compound  space group  case  method  remark  lattice thermal conductivity at 300 K (free paths limited by boundaries to 20 nm) [W/(m K)]  lattice thermal conductivity at 300 K (free paths limited by boundaries to 100 nm) [W/(m K)]  lattice thermal conductivity at 300 K (free paths limited by boundaries to 1000 nm) [W/(m K)]
β-Ga₂O₃  C2/m  Si_{O} defect, 3-fold O site (2 tetrahedral Ga neighbors), q = 0, off-site Si configuration, n_def = 1e20 cm⁻³, isotropic average  HSE06 (partly with r2SCAN force constants) + T-matrix and Boltzmann transport  the same calculation in r2SCAN missed its lab check  4.62  7.02  10.5